First-principles data

| formula | case | theory | remark | result |
|---|---|---|---|---|
| stepped Cl-covered Si(001)-(2×1) with SB steps of the rebonded type | reaction PH3(g) + Cl* → PH2* + HCl(g) (exchange with a surface group; the two bonds swap partners) at a surface Si atom that is rebonded to a step, 4.73 nm² slab cell | r2SCAN+rVV10 | not checked against measurements | E_ads before reaction (negative = bound) -0.31 eV; E_rxn (separated products vs. separated reactants) 0.49 eV; reaction energy from separated reactants to adsorbed products, before desorption 0.56 eV |
| SiO2(101) surface (α-cristobalite) bearing 4.9 OH/nm² as single silanols | reaction O-H* + Hf(MeCp)2Me(OMe) → O-Hf(MeCp)2Me* + MeOH (first ligand exchange), 1.63 nm² slab cell | r2SCAN+rVV10 | not checked against measurements | E_ads before reaction (negative = bound) -1.11 eV; E_rxn (separated products vs. separated reactants) -0.70 eV; E(separated products, best site found) − E(separated reactants) -0.83 eV; reaction energy from separated reactants to adsorbed products, before desorption -1.41 eV; energy of desorption of the gaseous product 0.71 eV |
| bare β-Si3N4(0001) | etch step CF4(g) → CF2 (on 1 N) + 2 F (each on 1 Si) (CF4 breaking its C-F bond), 1.50 nm² cell | r2SCAN+rVV10 | not checked against measurements; the surface is metastable, as it has a lower form | E_ads before reaction (negative = bound) -0.42 eV; energy of the product relative to the separated reactants -5.00 eV |
| H-terminated Si(001)-(2×1) except at the reaction site | reaction B2H6(g) → BH3* + BH3(g) (dissociative adsorption) at the two atoms of one dimer (bare Ge and bare Ge), 2.36 nm² slab cell | RPBE//r2SCAN+rVV10 | not checked against measurements | E_ads before reaction (negative = bound) 0.18 eV; E_rxn (separated products vs. separated reactants) 0.90 eV |
| amorphous HfO2 with 6.7 OH per nm² | reaction O-H* + ZrCl4 → O-ZrCl3* + HCl (first ligand exchange), 1.19 nm² cell | HSE06-D3(BJ)//r2SCAN+rVV10 | not checked against measurements; one patch of a glass that a learned potential made | E_ads before reaction (negative = bound) -2.95 eV; E_rxn (separated products vs. separated reactants) -1.66 eV; E(separated products, best site found) − E(separated reactants) -1.69 eV; reaction energy from separated reactants to adsorbed products, before desorption -1.69 eV; energy of desorption of the gaseous product 0.03 eV |